Calculated properties

In the lab, YCrO3 (Pnma) shows an ordered moment of 3 μB (orthorhombic perovskite, for Cr, neutron diffraction). With r2SCAN+U, we obtain for perovskite YCrO3 a site magnetic moment (max.) of 2.38 μ_B, a saturation magnetization of 0.00 T and a FM stabilisation energy against the most favourable competing order of -25 meV per magnetic atom. With DFT (r2SCAN), we obtain for Co2C (Pnnm) a site magnetic moment (max.) of 0.69 μ_B, a saturation magnetization of 0.00 T, an absolute DOS spin polarization at EF of 0.00 % and a FM stabilisation energy against the most favourable competing order of -19 meV per magnetic atom. With DFT (r2SCAN), we obtain for GdMg11Si12O35N (Pm) (remark: the magnetic order is undecided) a site magnetic moment (max.) of 6.81 μ_B, a saturation magnetization of 0.16 T and a FM stabilisation energy against the most favourable competing order of 0.0 meV per magnetic atom. With DFT (r2SCAN), we obtain for Ni5Fe4S4 (I4/m) a site magnetic moment (max.) of 3.02 μ_B, a saturation magnetization of 0.00 T, an absolute DOS spin polarization at EF of 0.00 % and a FM stabilisation energy against the most favourable competing order of -29 meV per magnetic atom.